compound	system	functional	remark	log10 of the uptake rate on oxidised Cu over that on SiO2 at 150 °C	log10 of the uptake rate on oxidised Cu over that on SiO2 at 250 °C	log10 of the uptake rate on oxidised Cu over that on SiO2 at 350 °C
Cu2O(100) (native Cu oxide model, 5.6 bridging OH/nm²) vs. a-SiO2 (4.1 OH/nm²)	initial uptake of bis(tert-butylimido)bis(dimethylamido)molybdenum with no inhibitor, precursor partial pressure 10 Pa	transition-state theory on optB88-vdW//r2SCAN+rVV10 (no better than guessing on published processes)	r2SCAN+rVV10 missed its lab check on sticking probabilities; first steps on ideal surfaces, not a film's selectivity; one patch of a glass that a learned potential made; the slab has a lower form; this approach missed its lab check on selectivity; uptake on SiO2 may be too high	0.0	-0.9	-2.3